| compound | space group | case | method | result |
|---|---|---|---|---|
| LaMoO₅ | #2 | face: (0 -1 1) | r2SCAN | overpotential for water oxidation to O₂ 0.90 V; reaction free energy of the OH* → O* step 2.13 eV; free energy of adsorption ΔG_ads of OH 1.34 eV |
| CrNbMo₂O₁₀ | #85 | - | r2SCAN+U | overpotential for water oxidation to O₂ 0.24 V; reaction free energy of the OH* → O* step 1.30 eV; free energy of adsorption ΔG_ads of OH 1.46 eV |
| CrUO₄ (chromium uranate) | #60 | - | r2SCAN+U | overpotential for water oxidation to O₂ 1.23 V; reaction free energy of the OH* → O* step 0.80 eV; free energy of adsorption ΔG_ads of OH 0.57 eV; abs(ΔG_O* − ΔG_OH* − 1.6 eV) 0.80 eV |